With HISS, we obtain for O interstitial near the amorphous HfO2/amorphous InGaZnO4 interface (5.9 Å from interface 2 on the amorphous InGaZnO4 side, bonds to 1 In, 1 O, 1 Zn in charge state 0 and to 1 Ga, 1 In, 1 Zn in charge state -2) (remark: one site in one model; a metastable level in HSE06; its depth differs with its charge; the same calculation in HSE06 missed its lab check) a thermodynamic charge-state transition energy (-1/-2) measured from the valence band top of amorphous InGaZnO4 of 1.83 eV. Calculations on zinc on the aluminum site near the interface of a-Al2O3 on a-InGaZnO4 (layer: amorphous Al2O3, distance from interface 2: 4.9 Å, bonded atoms: 5 O) with HSE06 (remark: one site in one model; this method missed its lab check) yield a thermodynamic charge-state transition energy (0/-1) measured from the valence band top of amorphous InGaZnO4 of 1.23 eV, a thermodynamic transition level (0/-1), energy below the conduction band minimum of amorphous InGaZnO4 of 1.40 eV, a thermodynamic charge-state transition energy (0/-1) measured from the valence band top of amorphous Al2O3 of 0.92 eV and a thermodynamic transition level (0/-1), energy below the conduction band minimum of amorphous Al2O3 of 4.51 eV.